Computed values

Task: estimate the r2SCAN result for Zr2BiS (R-3m).
Answer: formation energy -1.05 eV/atom

Q: What does r²SCAN+U give for CaCuCoF7 (Imma)?
A: The formation energy is -2.64 eV/atom.

Task: estimate the r²SCAN+U result for ZnNi2ZrO5 (Cmcm).
Answer: formation energy -1.94 eV/atom

Task: estimate the r2SCAN result for CaAlO2 (P1).
Answer: formation energy -2.96 eV/atom